Simulation summary

Formula & Symmetry & Case & Method & Remark & Result \\
\hline
GaAs & #119 & neutral F in an interstitial position, +1% biaxial (001) strain, 32-atom supercell, As-rich conditions & PBE & doubtful & ΔEf -0.96 eV \\
TaNbO5 & Pm & neutral Ta vacancy, 28-atom cell & PBE & doubtful: the moment doesn't fit the electron count, so bands are partly filled on this k-mesh & net μ_spin per cell 4.614 Bohr magnetons; highest spin magnetic moment among all atomic sites 0.873 Bohr magnetons \\